Calculated properties

PBEsol run on NbTa2W3 [P2/m] finished: lowest optical phonon frequency at Γ (imaginary shown as negative) = 99.56 cm⁻¹, total EPC strength λ = 0.400, electron mean free path at 300 K = 11.68 nm
r2SCAN run on BaSrCdP2 [Cmc21], same cell size and shape as BaSrZnP2 finished: lowest optical phonon frequency at Γ (imaginary shown as negative) = 71.43 cm⁻¹
PBEsol run on Sr2TaO4 [I4/mmm], at 2 GPa finished: lowest optical phonon frequency at Γ (imaginary shown as negative) = 94.81 cm⁻¹
PET-OMat-S (machine-learned potential) run on HfVN2 [Pmmn] (remark: not the ground state) finished: lowest optical phonon frequency at Γ (imaginary shown as negative) = -213.8 cm⁻¹
HSE06 run on MgZrAuZn [F-43m] finished: lowest optical phonon frequency at Γ (imaginary shown as negative) = 100.1 cm⁻¹
r2SCAN run on alpha-zinc pyrovanadate, +1% biaxial strain parallel to (001) finished: lowest optical phonon frequency at Γ (imaginary shown as negative) = 75.07 cm⁻¹, direction-averaged optical dielectric constant = 4.106, zero-frequency electronic refractive index (directional average) = 2.026
PBEsol run on HfZrZnIn [P4mm], same cell size and shape as HfTiZnIn finished: lowest optical phonon frequency at Γ (imaginary shown as negative) = 101.4 cm⁻¹
CHGNet 0.3.0 (machine-learned potential) run on In4N2PSb [P3m1], -1% biaxial strain in the (0001) plane (remark: doubtful: it relaxed to a cell whose proportions differ from the given one's by over 8%) finished: lowest optical phonon frequency at Γ (imaginary shown as negative) = 21.73 cm⁻¹
PBEsol run on SiGe [Amm2], same cell size and shape as SiSn finished: lowest optical phonon frequency at Γ (imaginary shown as negative) = 79.70 cm⁻¹
rev-vdW-DF2 run on SrPdSb [P-6m2], +1% strain applied along the [1-100] axis finished: lowest optical phonon frequency at Γ (imaginary shown as negative) = 77.68 cm⁻¹
r2SCAN run on AlB4N5 [R3m], +0.5% biaxial strain parallel to (0001) finished: lowest optical phonon frequency at Γ (imaginary shown as negative) = 184.3 cm⁻¹, average lattice thermal conductivity at 300 K = 177.2 W/(m·K), lattice thermal conductivity perpendicular to the c axis at 300 K = 228.4 W/(m·K), average lattice thermal conductivity of the isotopically pure crystal at 300 K = 213.8 W/(m·K)
PBEsol run on MgSc3O [Pm-3m], under +3% shear between [110] and [001] finished: lowest optical phonon frequency at Γ (imaginary shown as negative) = 196.9 cm⁻¹